DFT results

Compound; Space group; Theory; Result
Zr2FeSi2; Immm; r²SCAN; DOS(E_F) 0.52 per eV per atom
Sr2Ni4InSn3; P-4m2; r²SCAN; "per-atom electron population of the occupied Ni(3d) states 9.0; centre of gravity of the occupied Ni 3d states with respect to the Fermi energy -1.60 eV; per-atom electron population of the occupied In(5s) states 1.3; centre of gravity of the occupied In 5s states with respect to the Fermi energy -5.66 eV; per-atom electron population of the occupied In(5p) states 2.4; centre of gravity of the occupied In 5p states with respect to the Fermi energy -2.84 eV"
Y2FeNi3P4; P-4m2; r²SCAN; DOS(E_F) 0.48 per eV per atom
strontium cobaltite (SrCoO3); C222_1; r²SCAN+U shifted to the HSE06 gap; "calculated E_onset − E_g 0.10 eV; photon energy at which the direct absorption coefficient reaches 10 μm⁻¹ 2.48 eV; optical absorption coefficient for vertical transitions at a wavelength of 589 nm 0.00 per μm; ideal solar cell efficiency for a 0.5 μm thick absorber with direct absorption only 15.2 %"